First-principles data

monoclinic hafnium oxide, F–Ti complex (F_O–Ti_Hf), charge -1, spin 1, on the O site with 3 Hf at a mean 2.08 Å, about C1 symmetry, nucleus: Hf with 7 O at 2.07 to 2.27 Å, 3.31 Å from the atom with the most spin by PBEsol on HSE06 geometries -> local spin population from Voronoi analysis 0.023 electrons
4H-SiC in P63mc, Sc on Si's site next to a vacancy of C, 4H polytype, charge -2, spin 1/2, on the hexagonal site of C and the quasi-cubic site of Si, about Cs symmetry, nucleus: Si with 4 C at 1.85 to 1.89 Å, 5.25 Å from the atom with the most spin, mean of 2 alike by r2SCAN on HSE06 geometries -> local spin population from Voronoi analysis 0.006 electrons
diamond cubic silicon in Fd-3m, In–Ni complex (In_Si–Ni_i), charge 0, spin 1/2, about Cs symmetry, nucleus: Si with 4 Si at 2.33 to 2.45 Å and 1 Ni at 2.37 Å, 2.37 Å from the atom with the most spin, mean of 2 alike by HSE06 -> local spin population from Voronoi analysis -0.003 electrons, Ns↑ − Ns↓ in the atom's PAW sphere -0.002 electrons, p-orbital spin population in the atom's PAW sphere -0.005 electrons, d-projected spin magnetization within the atom's PAW sphere 0.003 electrons